DFT results

| formula | space group | system | method | remark | result |
|---|---|---|---|---|---|
| Tl2PdO2 | Cmc21 | - | DFT-PBEsol | - | E_f -0.5 eV atom⁻¹ |
| Pt2CuZn | Pmmm | - | r²SCAN+SOC | - | volume 14 Å³/atom |
| Ta2Ti2Ir3Rh | Fmmm | on the lattice of Ta2Mn2Ir3Rh | DFT-HSE06 | - | density of states N(E) averaged over approximately EF ± 0.2 eV 0.639 states/eV per atom |
| Ba2SrTiSn2O9 | P-3m1, #164 | - | DFT-PBEsol | - | K0 163 GPa |
| Sc2Ni5RhB4 | Cmmm, #65 | - | DFT-HSE06 | doubtful: the cell and its end members may not have kept one structure | formation energy referenced to the P6/mmm phases of ScRh3B2 and ScNi3B2 -8.818 meV/atom |
| Ti3N4 | C2/m | - | DFT-r2SCAN | - | directionally averaged hole effective mass (harmonic mean) 0.527 m_e; shear modulus (VRH average) 140.9 GPa; Young's modulus (Voigt–Reuss–Hill average) 349.5 GPa; Poisson's ratio from the Hill-averaged bulk and shear moduli 0.240; aggregate compressional wave velocity VP 9.637 km s⁻¹ |
| MnIr2 | Cmmm, #65 | - | DFT-PBEsol | - | K0 199 GPa |
| Sr2HgO3 | R-3m, #166 | - | DFT-r2SCAN | - | directionally averaged hole effective mass (harmonic mean) 1.325 m_e |